DFT results

Task: estimate the HSE06 result for the (101) facet of magnesium tin antimonide (Mg4SnSb) (No. 123) (15.7 Å film).
Answer: work function 2.79 eV

Task: estimate the r²SCAN result for the (100) surface of ScZr2In3 (Cmmm) (4.4 Å film).
Answer: work function 3.82 eV

Task: estimate the LDA result for the (11-20) facet of zinc indium fluoride (ZnInF6) (No. 148) (7.9 Å film).
Answer: work function 10.21 eV

Task: estimate the optPBE-vdW result for the (11-20) facet of hafnium gold tin nitride (Hf4AuSnN2) (No. 187) (6.5 Å film).
Answer: work function 3.87 eV

Q: What does r²SCAN+SOC give for the (001) surface of ScZrTe (P4/nmm) (7.9 Å film)?
A: The work function is 2.73 eV.

Task: estimate the GGA-PBEsol result for the (110) surface of Ti4AuIn3 (P4/mmm) (6.2 Å film).
Answer: work function 4.18 eV

Task: estimate the GGA-PBEsol result for the (11-20) facet of Ni-In-Bi compound Ni2In2Bi (No. 156) (6.6 Å film).
Answer: work function 4.33 eV

Task: estimate the BEEF-vdW result for the (101) facet of lanthanum tin oxide (La6Sn3O2) (No. 139) (14.3 Å film).
Answer: work function 2.61 eV

Task: estimate the GGA-PBEsol result for the (10-10) facet of molybdenum cobalt nickel silicide (Mo2CoNi2Si4) (No. 164) (13.0 Å film).
Answer: work function 4.78 eV

Q: What does r²SCAN give for the (11-20) surface of VNiGa (P63/mmc) (6.2 Å film)?
A: The work function is 5.03 eV.

Q: What does HSE06 give for the (100) facet of Ni-Sn compound NiSn4 (No. 125) (12.5 Å film)?
A: The work function is 4.20 eV.

Task: estimate the r²SCAN+rVV10 result for the (110) surface of NiBi2 (Pa-3) (9.2 Å film).
Answer: work function 4.13 eV